| crystal | system | functional | remark | result |
|---|---|---|---|---|
| non-crystalline HfO₂ with 6.7 surface OH groups per square nanometer | reaction [C6H6N]* + LaCp3 → C5H5* + [C6H6N]La(C5H5)2 (LaCp3 = tris(cyclopentadienyl)lanthanum) at a full inhibitor layer of aniline (bound by aniline + OH* → C6H6N* + H2O; 4.2 per nm²), at a gas pressure of 10 Pa, in a 1.19 nm² simulation cell | transition-state theory on HSE06-D3(BJ)//r2SCAN+rVV10 | not checked against measurements; from a constrained structure, not a true saddle; one patch of a glass that a learned potential made; the constraint may raise the top; with estimated vibrations | Arrhenius activation energy of the surface reaction starting from the adsorbed state at 250 °C 2.33 eV; log10 of the rate constant from the adsorbed state in s⁻¹ at 250 °C -10.9; log10 k_r (reverse reaction, k_r in s⁻¹) at 250 °C 2.2; log10 of the reaction probability per surface collision at 250 °C -20.6 |
| clean copper (111) surface | reaction C5H7N2* + H2O → IMe + OH* at a full inhibitor layer of 1,3-dimethylimidazol-2-ylidene (bound by IMe → C5H7N2* + ½ H2; 3.4 per nm²), at a gas pressure of 10 Pa, in a 1.48 nm² simulation cell | transition-state theory on optB88-vdW//r2SCAN+rVV10 | r2SCAN+rVV10 missed its lab check on layers' densities and losses | Arrhenius activation energy of the surface reaction starting from the adsorbed state at 250 °C 0.79 eV; log10 of the rate constant from the adsorbed state in s⁻¹ at 250 °C 3.3; log10 k_r (reverse reaction, k_r in s⁻¹) at 250 °C 4.5; −k_B d ln k_des/d(1/T) of the gaseous product at 250 °C 0.95 eV; log10 of the desorption rate constant of the gaseous product in s⁻¹ at 250 °C 9.4; log10 of the reaction probability per surface collision at 250 °C -8.0 |
| clean tungsten (110) surface | reaction MoOCl4 → MoOCl3* + Cl* at a full inhibitor layer of butanethiol (bound by BuSH → C4H9S* + ½ H2; 6.1 per nm²), at a gas pressure of 10 Pa, in a 1.48 nm² simulation cell | transition-state theory on r2SCAN+rVV10 | not checked against measurements; each molecule is taken to wait as the bound ion; from a constrained structure, not a true saddle; the adsorbed precursor is ionized, so this holds only at about one per cell; the inhibitors move aside, over an unknown barrier; the top may be a constrained point on the way into the layer; with estimated vibrations | Arrhenius activation energy of the surface reaction starting from the adsorbed state at 400 °C 2.36 eV; log10 of the frequency factor for reaction of the adsorbed molecule in s⁻¹ at 400 °C 12.2; log10 of the rate constant from the adsorbed state in s⁻¹ at 400 °C -5.5; log10 of the forward turnover frequency in s⁻¹ at 400 °C, neglecting the reverse reaction -5.7 |
| methylated a-SiO₂ slab modeling SiOCH, bearing 2.8 Si-CH₃ groups and 1.4 OH groups per nm² | reaction OH* + Si(OH)(OtBu)3 → C12H27O4Si* + H2O (Si(OH)(OtBu)3 = tris(tert-butoxy)(hydroxy)silane) at a full inhibitor layer of (dimethylamino)trimethylsilane (bound by SiMe3(NMe2) + H* → SiC3H9* + C2H7N; 0.7 per nm²), at a gas pressure of 10 Pa, in a 1.45 nm² simulation cell | transition-state theory on optB88-vdW//r2SCAN+rVV10 | not checked against measurements; one patch of a glass that a learned potential made; the slab may have a lower form; with estimated vibrations | Arrhenius activation energy of the surface reaction starting from the adsorbed state at 250 °C 1.76 eV; log10 of the rate constant from the adsorbed state in s⁻¹ at 250 °C -4.8; log10 k_r (reverse reaction, k_r in s⁻¹) at 250 °C 9.6; log10 of the reaction probability per surface collision at 250 °C -13.3 |
| clean (100)-oriented TiN surface | reaction MoO2Cl2 → MoO2Cl2* (between the inhibitors) at a full inhibitor layer of butanoic acid (bound by nPrCOOH → C4H7O2* + ½ H2; 5.6 per nm²), less one molecule per cell,, at a gas pressure of 10 Pa, in a 1.78 nm² simulation cell | transition-state theory on rev-vdW-DF2//r2SCAN+rVV10 | not checked against measurements; from a constrained structure, not a true saddle; the adsorbed precursor is ionized, so this holds only at about one per cell; the top may be a constrained point on the way into the layer; with estimated vibrations | Arrhenius activation energy of the surface reaction starting from the adsorbed state at 400 °C 0.31 eV; log10 of the rate constant from the adsorbed state in s⁻¹ at 400 °C 9.8; log10 of the forward turnover frequency in s⁻¹ at 400 °C, neglecting the reverse reaction 1.1 |